DFT results

HfZn2 (P6_3/mmc)
functional: r2SCAN
magnetic moment: 0.00 μB per atom

Hg3(BH4)2Te2 (C2)
functional: r2SCAN+rVV10
magnetic moment: 0.00 μB per atom

PtAu2O5 (Cmmm)
functional: r2SCAN
magnetic moment: 0.00 μB per atom

CuVF4 (P1)
functional: r2SCAN+U
magnetic moment: 0.28 μB per atom

Sc3RhO6 (R3)
functional: r2SCAN+rVV10
magnetic moment: 0.00 μB per atom

Y5Pt2Bi (I4/mcm)
functional: r2SCAN
magnetic moment: 0.00 μB per atom

Cr2SnSe5 (C2)
functional: r2SCAN+rVV10
remark: the magnetic order is undecided
magnetic moment: 0.19 μB per atom

Y2In3N5 (P2/m)
functional: r2SCAN
magnetic moment: 0.00 μB per atom